First-principles data

crystal & symmetry & functional & volume per atom [Å^3/atom] \\
\hline
LiRbI2O6 & Pm & SevenNet-l3i5 (machine-learned potential) & 21 \\